Crystal & Space group & System & Theory & Remark & Result \\
\hline
CrTiCN & Cm & +3% biaxial strain in the (001) plane, other dimensions held & MACE-MPA-0 (machine-learned potential) & - & total energy per atom referenced to zero strain 23.18 meV/atom; half-trace of the in-plane stress tensor (compression negative) 13.44 GPa \\
BiSbSe₂Te & - & free-standing 2D crystal & PET-OMat-S+D3(BJ) (machine-learned potential) & without LO-TO splitting & ω_max(Γ) 193 cm-1 \\
lanthanum hexaboride & Pm3̄m & - & DFT (LDA) & - & lowest ω_opt(Γ) (< 0 if imaginary) 189.2 cm-1 \\
Sr3PbF8 & Pm-3m & - & DFT-PBE & - & formation energy per atom -3.56 eV atom⁻¹ \\